Compound	Symmetry	Theory	Result
BiAl2S4	P4/nnc	r2SCAN	stiffness coefficient c11 55.5 GPa; stiffness coefficient c12 -2.5 GPa; stiffness coefficient c13 8.4 GPa; stiffness coefficient c33 103 GPa; stiffness coefficient c44 18.2 GPa; stiffness coefficient c66 11.9 GPa
Mn2Pd8Al	C2/m	r2SCAN	stiffness coefficient c46 -0.4 GPa